Within GGA-PBEsol, WMoNi2 (space group P4/mmm) (on the lattice of WMoRu2) is found to have a Debye characteristic temperature from elastic data of 349.2 K.